Simulation summary

W3GaAl3Ge2 (C2)
functional: r2SCAN meta-GGA
n(W 5d) per atom summed over filled states: 5.3
EF-referenced center of mass of the occupied W 5d partial DOS: -2.49 eV
n(Ga 4s) per atom summed over filled states: 1.0
EF-referenced center of mass of the occupied Ga 4s partial DOS: -6.95 eV
n(Ga 4p) per atom summed over filled states: 2.3
EF-referenced center of mass of the occupied Ga 4p partial DOS: -3.76 eV

Mg2WB6 (P6/mmm)
functional: r2SCAN meta-GGA
n(W 5d) per atom summed over filled states: 4.8
EF-referenced center of mass of the occupied W 5d partial DOS: -3.97 eV
n(B 2p) per atom summed over filled states: 2.8
EF-referenced center of mass of the occupied B 2p partial DOS: -5.07 eV

Sc8Zr2In (C2/m)
functional: r2SCAN meta-GGA
n(Sc 3d) per atom summed over filled states: 1.8
EF-referenced center of mass of the occupied Sc 3d partial DOS: -0.97 eV
n(Zr 4d) per atom summed over filled states: 3.3
EF-referenced center of mass of the occupied Zr 4d partial DOS: -1.05 eV
n(In 5s) per atom summed over filled states: 1.3
EF-referenced center of mass of the occupied In 5s partial DOS: -5.76 eV

Cs2MoC2O4S5 (Pna2_1)
functional: r2SCAN meta-GGA
n(Cs 5p) per atom summed over filled states: 6.0
mean energy of the filled cesium 5p states measured from the valence band edge: -7.85 eV
n(Mo 4d) per atom summed over filled states: 4.2
mean energy of the filled molybdenum 4d states measured from the valence band edge: -4.43 eV
n(C 2p) per atom summed over filled states: 1.9
mean energy of the filled carbon 2p states measured from the valence band edge: -7.22 eV

CaNiAgGe2 (I-4m2)
functional: r2SCAN meta-GGA
n(Ge 4p) per atom summed over filled states: 3.4
EF-referenced center of mass of the occupied Ge 4p partial DOS: -3.12 eV

CH3LaO7S (P43)
functional: r2SCAN+rVV10
n(La 5d) per atom summed over filled states: 1.1
mean energy of the filled lanthanum 5d states measured from the valence band edge: -3.78 eV
n(La 4f) per atom summed over filled states: 0.2
mean energy of the filled lanthanum 4f states measured from the valence band edge: -2.40 eV
n(H 1s) per atom summed over filled states: 0.5
mean energy of the filled hydrogen 1s states measured from the valence band edge: -5.99 eV

ScMg2Co9 (R-3m)
functional: r2SCAN meta-GGA
n(Sc 3d) per atom summed over filled states: 1.9
EF-referenced center of mass of the occupied Sc 3d partial DOS: -2.43 eV
n(Co 3d) per atom summed over filled states: 7.8
EF-referenced center of mass of the occupied Co 3d partial DOS: -2.79 eV

Mg2Ru5SiP2 (P4/mbm)
functional: r2SCAN meta-GGA
n(Ru 4d) per atom summed over filled states: 7.5
EF-referenced center of mass of the occupied Ru 4d partial DOS: -2.57 eV
n(Si 3p) per atom summed over filled states: 2.8
EF-referenced center of mass of the occupied Si 3p partial DOS: -4.12 eV
n(P 3p) per atom summed over filled states: 3.4
EF-referenced center of mass of the occupied P 3p partial DOS: -5.86 eV